First-principles data

Formula  Symmetry  Theory  Result
Rh2CuAl3  P4/mmm, No. 123  DFT (r2SCAN)  elastic shear modulus 100 GPa; elastic modulus 255 GPa; lateral contraction ratio ν 0.27; density 7.39 g/cm³; hydrostatic bulk modulus 184 GPa; universal elastic anisotropy (A_U) 0.27
PuP2S6  P42/m, No. 84  r2SCAN+rVV10  energy above hull (E_hull) 0.0 meV/atom; cohesive energy 4.06 eV/atom; density 3.64 g/cm³; heat of formation with spin-orbit effects included -0.819 eV/atom
TiNi6Al6  Immm  DFT (r2SCAN)  elastic stiffness C11 305 GPa; elastic stiffness C12 72.3 GPa; elastic stiffness C13 100 GPa; elastic stiffness C22 352 GPa; elastic stiffness C23 73.2 GPa; elastic stiffness C33 305 GPa
VSb4O12  P1, No. 1  r2SCAN+U  elastic stiffness C11 218 GPa; elastic stiffness C12 99.9 GPa; elastic stiffness C13 48.7 GPa; elastic stiffness C22 255 GPa; elastic stiffness C23 56.3 GPa; elastic stiffness C33 252 GPa
La3Fe2In3  C2/m, No. 12  DFT (r2SCAN)  elastic stiffness C46 -1.8 GPa
LiAgCl4  C2/c, No. 15  r2SCAN+rVV10  nearest-neighbour bond length d(Ag–Cl) 2.32 Å; nearest-neighbour bond length d(Li–Cl) 2.52 Å
PdVS2  R3m  DFT (r2SCAN)  reflectivity at 450 nm 49 %; reflectivity at 550 nm 45 %; reflectivity at 633 nm 42 %; reflectivity at 650 nm 42 %
Na2Au2Si  C2/c, No. 15  DFT (r2SCAN)  imaginary part of the interband dielectric function at 3 eV 6.8; imaginary part of the interband dielectric function at 5 eV 4.2
MnVF4  Cmmm  r2SCAN+U  m_e* (DOS) 0.35 m_e; effective density of states for electrons at T = 300 K 5.2e+18 cm⁻³; energy difference from the first conduction band to the next with the same spin 2.24 eV; energy distance to the bottom of the conduction band of opposite spin 0.25 eV; m_h* 13 m_e; effective hole mass for density of states calculations 15 m_e
Tl3NpPu2Te6  C2/m, No. 12  r2SCAN+rVV10  effective mass of holes at an angle of 9° to [101] 0.49 m_e; b-axis hole mass m_h,b 0.65 m_e; effective mass of holes at an angle of 14° to [10−1] 1.1 m_e
Hf8RhPd3  P4/mmm, No. 123  DFT (r2SCAN)  average Bader volume of Hf 17.0 Å3; average Bader volume of Rh 22.1 Å3; average Bader volume of Pd 22.3 Å3
C15H15N3O5Zn  P-1, No. 2  r2SCAN+rVV10  Zn-site V_zz 5.37 ×10²¹ V/m²; (V_xx − V_yy)/V_zz at the Zn site 0.32; modulus of the zinc nuclear quadrupole coupling e²Qq/h 15.8 MHz; highest Zn NQR frequency 4.66 MHz
Ta3Co4B7  Cmcm, No. 63  DFT (r2SCAN)  ΔE_f -0.57 eV/atom
Sr2Pd4InGe3  P-4m2, No. 115  DFT (r2SCAN)  width of the hyperbolic region 0.00 eV; avg. Im ε_inter for λ from 800 to 2500 nm 38
Ca7PoBr12  R-3  r2SCAN+rVV10  number of 6p electrons per polonium atom in filled states 5.4; mean energy of the filled polonium 6p states measured from the valence band edge -0.37 eV; number of 4p electrons per bromine atom in filled states 5.7; mean energy of the filled bromine 4p states measured from the valence band edge -2.04 eV
Sr8CuZn2  P-1, No. 2  DFT (r2SCAN)  nearest-neighbour bond length d(Sr–Cu) 3.04 Å; nearest-neighbour bond length d(Sr–Zn) 3.20 Å